Q: What does r2SCAN meta-GGA give for Na4VO4(OH) in Pnma?
A: The bulk modulus is 51 GPa.

Task: estimate the r2SCAN meta-GGA result for FeMgSc2C in No. 123.
Answer: bulk modulus 96 GPa

Q: What does r2SCAN meta-GGA give for Ir3RuLa2As4 in No. 115?
A: The bulk modulus is 162 GPa.

Q: What does r2SCAN meta-GGA give for epsilon-hafnium dihydride?
A: The bulk modulus is 154 GPa.

Task: estimate the r2SCAN meta-GGA result for Cu7La8O19 in No. 15.
Answer: bulk modulus 146 GPa

Q: What does r2SCAN meta-GGA give for TlNaFr2F6 in No. 225?
A: The bulk modulus is 38 GPa.

Task: estimate the r2SCAN meta-GGA result for ZnPt3 in No. 139.
Answer: bulk modulus 235 GPa

Q: What does r2SCAN meta-GGA give for calcium magnesium oxide (CaMgO2) in No. 59?
A: The bulk modulus is 136 GPa.

Task: estimate the r2SCAN meta-GGA result for Ga4CuPdMg2 in No. 38.
Answer: bulk modulus 91 GPa

Q: What does r2SCAN meta-GGA give for Zn4AuSc5 in No. 123?
A: The bulk modulus is 88 GPa.

Q: What does r2SCAN meta-GGA give for AlGa2Ti3 in No. 65?
A: The bulk modulus is 126 GPa.

Q: What does r2SCAN meta-GGA give for SrIrAs in P213?
A: The bulk modulus is 92 GPa.

Task: estimate the r2SCAN meta-GGA result for Al8Ni4La in No. 139.
Answer: bulk modulus 128 GPa

Task: estimate the r2SCAN meta-GGA result for PtNiMg2 in No. 139.
Answer: bulk modulus 118 GPa

Task: estimate the r2SCAN meta-GGA result for Pt3Fe2V in No. 123.
Answer: bulk modulus 230 GPa

Task: estimate the r2SCAN meta-GGA result for Al2ScF9 in No. 164.
Answer: bulk modulus 121 GPa